WC predicts that neutral bismuth on the sulfur site in potassium bismuth disulfide (KBiS2) in P-3m1 (36-atom cell) (remark: doubtful) has a net spin magnetic moment per cell of 1 μB.
AM05 gives carbon incorporated on the nitrogen sublattice (site 1 of 8) in ordered In0.25Ga0.375Al0.375N in R3m (3.12% C) (remark: doubtful) a net spin magnetic moment per cell of 0.369 μB and a maximum atom-resolved spin moment of 0.142 μB.